phonons alone in PBEsol, at 300 K gives CaRhHgH (calcium rhodium mercury hydride) (P-6m2) a 300 K mean free path of conduction electrons of 12.3 nm. r2SCAN+rVV10 gives intermetallic Ba<sub>4</sub>PtHg<sub>3</sub> (Im-3m) a mass density of 8.56 g/cm^3, a decomposition energy (negative if stable) of 71 meV per atom, a cohesive energy E<sub>c</sub> of 2.75 eV per atom and an electronic density of states at the Fermi level N(E<sub>F</sub>) of 0.71 per eV per atom.